Mn2CrSe6 (C2/m), absolute temperature 300 K
functional: r2SCAN+rVV10
Λ_median of heat-carrying phonons: 56 nm
median velocity of the phonons responsible for heat conduction: 2.2 km/s
median τ of heat-carrying phonons: 21 ps

MgHfN2 (Pnma), absolute temperature 600 K
functional: r2SCAN
Λ_median of heat-carrying phonons: 77 nm
median velocity of the phonons responsible for heat conduction: 3.1 km/s
median τ of heat-carrying phonons: 20 ps